DFT results

S2ScY (space group P63/mmc) | isotropic Eliashberg theory in r2SCAN | superconducting Tc within the isotropic approximation to Eliashberg theory 1.3 K
BeCuGe2Li4 (space group P-6m2) | isotropic Eliashberg theory in PBEsol | superconducting Tc within the isotropic approximation to Eliashberg theory 0.0 K
rhodplumsite (Pb2Rh3S2) | isotropic Eliashberg theory in PBEsol | superconducting Tc within the isotropic approximation to Eliashberg theory 0.4 K
rock-salt HfN | isotropic Eliashberg theory in PBEsol | superconducting Tc within the isotropic approximation to Eliashberg theory 7.2 K [measured: superconducting temperature = 6.2 K]
B2 MgTl (space group Pm-3m) | isotropic Eliashberg theory in PBEsol | superconducting Tc within the isotropic approximation to Eliashberg theory 1.7 K [measured: superconducting temperature = 2.75 K]
GaSnSr (space group P3m1) | isotropic Eliashberg theory in PBEsol | superconducting Tc within the isotropic approximation to Eliashberg theory 4.0 K
ZrAl3-type Pd3In (space group I4/mmm) | isotropic Eliashberg theory in PBEsol | superconducting Tc within the isotropic approximation to Eliashberg theory 0.0 K
La3Sb2Te (space group Immm) | isotropic Eliashberg theory in PBEsol | superconducting Tc within the isotropic approximation to Eliashberg theory 0.0 K
Li2HgCd (space group Fm-3m) | isotropic Eliashberg theory in PBEsol | superconducting Tc within the isotropic approximation to Eliashberg theory 0.8 K
CaN3Ti2 (space group P-3m1) | isotropic Eliashberg theory in r2SCAN | superconducting Tc within the isotropic approximation to Eliashberg theory 12.0 K
AcAlSi (space group P-6m2) | isotropic Eliashberg theory in PBEsol | superconducting Tc within the isotropic approximation to Eliashberg theory 0.0 K
CsCl-type Mg0.5Hg0.5 | isotropic Eliashberg theory in PBEsol | superconducting Tc within the isotropic approximation to Eliashberg theory 0.7 K [measured: superconducting temperature = 1.4 K (B2, CsCl type)]